First-principles data

At the HSE06 ΔSCF on r2SCAN geometries level, a Ga atom (with a share of the trapped electrons; neighbours O at 1.89, 1.89 and 1.91 Å; nearest metal In at 2.58 Å; 3.81 Å from the defect) at an O vacancy holding one H (charge -1; as H on metal; the missing O was bonded to 3 Ga; nearest metals Ga at 1.7 Å, Ga at 1.8 Å, Ga at 2.2 Å, In at 3.2 Å and Ga at 3.4 Å) in amorphous indium gallium oxide with an atomic In:Ga ratio of 1:5 (remark: not checked against measurements; a learned potential made the glass; metals trap two of the electrons, and in HSE06 such forms are almost never as stable as charge +1; without the cell's charged background, about 0.2 eV higher per unit of positive charge) shows a Ga 2p BE shift vs. mean Ga BE of the defect-free film of -0.98 eV.